First-principles data

formula, symmetry, functional, result, experimental value
ZnAg₃, "Cmmm, orthorhombic", PBE, "mass density 9.430 g/cm3; average nearest-neighbor distance 2.882 angstrom; unit-cell edge length a 5.764 angstrom; lattice parameter b 8.093 angstrom; c lattice constant 2.937 angstrom; ⟨d_NN⟩ (Zn site, 12-fold coordination) 2.893 angstrom", -
TiTaNbC3, P3m1, r²SCAN, "mass density 9.101 g/cm3; average nearest-neighbor distance 2.207 angstrom; unit-cell edge length a 3.137 angstrom; c lattice constant 7.660 angstrom; ⟨d_NN⟩ (Ti site, 6-fold coordination) 2.198 angstrom", -
Y₂SiGeO₇, "Cm, monoclinic", PBEsol, mass density 4.376 g/cm3; average nearest-neighbor distance 1.783 angstrom; unit-cell edge length a 6.912 angstrom; lattice parameter b 9.043 angstrom; c lattice constant 4.846 angstrom; lattice parameter β (conventional cell) 102.0 degrees, -
MoTaTe₄, "P6̄m2, hexagonal", rev-vdW-DF2, "mass density 8.356 g/cm3; average nearest-neighbor distance 2.768 angstrom; unit-cell edge length a 3.606 angstrom; c lattice constant 13.89 angstrom; ⟨d_NN⟩ (Ta site, 6-fold coordination) 2.791 angstrom", -
ordered Ti₀.₅Hf₀.₅SSe, "P3m1, trigonal", PBE+D3(BJ), "mass density 5.860 g/cm3; average nearest-neighbor distance 2.521 angstrom; unit-cell edge length a 3.552 angstrom; c lattice constant 11.63 angstrom; ⟨d_NN⟩ (Hf site, 6-fold coordination) 2.584 angstrom", -
β-Sn₃N₄, "P6₃/m, hexagonal", PBE, "mass density 5.703 g/cm3; average nearest-neighbor distance 2.051 angstrom; unit-cell edge length a 8.937 angstrom; c lattice constant 3.470 angstrom; ⟨d_NN⟩ (Sn site, 4-fold coordination) 2.059 angstrom", "Sn3N4 (γ, spinel, Fd-3m): density = 7.42 g/cm³"
Sc₃Y₂N₅, "I4/mmm, tetragonal", PBEsol, "mass density 5.071 g/cm3; average nearest-neighbor distance 2.259 angstrom; unit-cell edge length a 3.291 angstrom; c lattice constant 23.14 angstrom; ⟨d_NN⟩ (Y site, 6-fold coordination) 2.338 angstrom", -
Sn₄ZnS₅, "I4/mmm, tetragonal", PBEsol, "mass density 5.050 g/cm3; average nearest-neighbor distance 2.527 angstrom; unit-cell edge length a 4.025 angstrom; c lattice constant 28.43 angstrom; ⟨d_NN⟩ (S site, 6-fold coordination) 2.850 angstrom", -
Ta₅HfN₆, "P6̄2m, hexagonal", r²SCAN, mass density 13.99 g/cm3; average nearest-neighbor distance 2.101 angstrom; unit-cell edge length a 5.230 angstrom; c lattice constant 5.851 angstrom, -
AgNO3, R-3c, r²SCAN, "mass density 6.079 g/cm3; average nearest-neighbor distance 1.902 angstrom; unit-cell edge length a 5.096 angstrom; c lattice constant 12.38 angstrom; ⟨d_NN⟩ (N site, 6-fold coordination) 1.849 angstrom", AgNO3 (Pbca): density = 4.35 g/cm³ (298 K)
umangite (Cu₃Se₂), -, PBEsol, mass density 6.867 g/cm3; average nearest-neighbor distance 2.420 angstrom; unit-cell edge length a 6.238 angstrom; c lattice constant 4.333 angstrom; mean first-shell distance ⟨R⟩ for the Cu site 2.514 angstrom, "density = 6.59 g/cm³ (umangite, X-ray density), a = 6.402, c = 4.276 Å (umangite, tetragonal)"
ScAu₂, "I4/mmm, tetragonal", PBEsol, "mass density 13.63 g/cm3; average nearest-neighbor distance 2.850 angstrom; unit-cell edge length a 3.508 angstrom; c lattice constant 8.691 angstrom; ⟨d_NN⟩ (Sc site, 10-fold coordination) 2.872 angstrom", "a = 3.508, c = 8.725 Å (MoSi2 type)"